Simulation summary

| crystal | space group | system | method | remark | result |
|---|---|---|---|---|---|
| LaCo₃Cu₂ | P6/mmm | - | DFT (LDA) | - | mean density of states in a window of roughly ±0.4 eV centred on EF 1.048 states/eV per atom; spin polarization near EF -55.36 %; highest spin magnetic moment among all atomic sites 1.294 μB |
| HfMoGe | Pnma | -0.5% (010) biaxial strain | HISS | - | mean density of states in a window of roughly ±0.4 eV centred on EF 0.284 states/eV per atom; energy relative to the unstrained structure 0.682 meV per atom; mean in-plane stress (negative in compression) -1.389 GPa |
| ZrTi₃Si₄ | Cm | - | DFT-PBEsol | doubtful: it relaxed to a cell whose proportions differ from the given one's by over 8% | mean density of states in a window of roughly ±0.4 eV centred on EF 0.442 states/eV per atom; Hill-averaged shear modulus GH 95.54 GPa; aggregate Young's modulus Y (VRH) 237.1 GPa; highest Γ-point phonon frequency of the simulation cell 469.8 cm^-1; mixing enthalpy with respect to Cmcm ZrSi and Cmcm TiSi 33.52 meV per atom; Poisson's ratio (Hill) 0.241 |
| Ni₂PdO₄ | Cmmm | - | DFT-PBEsol | not the ground state | mean density of states in a window of roughly ±0.4 eV centred on EF 0.464 states/eV per atom; spin polarization near EF -23.07 %; Hill-averaged shear modulus GH 42.18 GPa; aggregate Young's modulus Y (VRH) 112.1 GPa; highest Γ-point phonon frequency of the simulation cell 591.8 cm^-1; highest spin magnetic moment among all atomic sites 1.320 μB |
| Sr₂PdPtBi₂ | Pc | - | rev-vdW-DF2 | - | mean density of states in a window of roughly ±0.4 eV centred on EF 0.444 states/eV per atom |
| Ti4Se7S | Cm | - | DFT (LDA) | - | mean density of states in a window of roughly ±0.4 eV centred on EF 0.382 states/eV per atom |
| Si6GeCSn4 | C2 | - | r2SCAN+rVV10 | - | mean density of states in a window of roughly ±0.4 eV centred on EF 0.105 states/eV per atom |
| La6Sb2AsTe3 | C2/m | - | DFT (LDA) | - | mean density of states in a window of roughly ±0.4 eV centred on EF 0.506 states/eV per atom |
| TiSn₃Se₈ | P2/m | +3.6% [100] uniaxial strain, lateral dimensions fixed | HSEsol | - | mean density of states in a window of roughly ±0.4 eV centred on EF 0.164 states/eV per atom |
| V₃Ta₂NbC₆ | P-3m1 | - | HSE12+SOC | - | mean density of states in a window of roughly ±0.4 eV centred on EF 0.292 states/eV per atom |
| Pd3O4 | Cmmm | - | GAM | - | mean density of states in a window of roughly ±0.4 eV centred on EF 0.522 states/eV per atom |
| HfCoPt₂ | P4/mmm | - | optB88-vdW | - | mean density of states in a window of roughly ±0.4 eV centred on EF 0.638 states/eV per atom; spin polarization near EF -56.64 %; highest spin magnetic moment among all atomic sites 0.824 μB |
| WMo₂ | Fmmm | - | DFT-HSE06 | - | mean density of states in a window of roughly ±0.4 eV centred on EF 0.420 states/eV per atom; highest Γ-point phonon frequency of the simulation cell 293.0 cm^-1 |
| TiCoS₂ | P-31m | - | PBEsol+SOC | - | mean density of states in a window of roughly ±0.4 eV centred on EF 0.960 states/eV per atom; highest spin magnetic moment among all atomic sites 1.700 μB; magnitude of the largest atomic orbital magnetic moment 0.126 μB |
| Pd₂PtTe₃Se₃ | R3 | - | rev-vdW-DF2 | - | mean density of states in a window of roughly ±0.4 eV centred on EF 0.440 states/eV per atom; Hill-averaged shear modulus GH 27.85 GPa; aggregate Young's modulus Y (VRH) 72.61 GPa; highest Γ-point phonon frequency of the simulation cell 193.4 cm^-1; Poisson's ratio (Hill) 0.303; longitudinal sound velocity vl (polycrystalline) 3.465 km/s |
| Ti₂Nb₄NiRu₅ | I4/mmm | - | BEEF-vdW | - | mean density of states in a window of roughly ±0.4 eV centred on EF 0.886 states/eV per atom |